DFT results

When Co3O5F (space group P2/m) is calculated with r²SCAN+U, the bulk modulus K is 200 GPa. When Al3 Ca3 Si2 Zn1 (space group P-62m) is calculated with r2SCAN, the shear elastic modulus is 45.3 GPa, the Young's modulus of elasticity is 110 GPa, the ν is 0.21, the density ρ is 2.92 g/cm³, the B is 64.0 GPa and the universal elastic anisotropy index is 0.31. We ran r2SCAN on Ga1 Si1 Y2 (space group Amm2) and found that its calculated VBM–CBM gap is 0.0 eV. We ran r2SCAN on Au10 Ca1 Cu2 (space group Fmmm) and found that its Ca 3d PDOS at EF (states/eV/Ca atom) is 0.20, its Cu 3d PDOS at EF (states/eV/Cu atom) is 0.11 and its Au 5d PDOS at EF (states/eV/Au atom) is 0.077.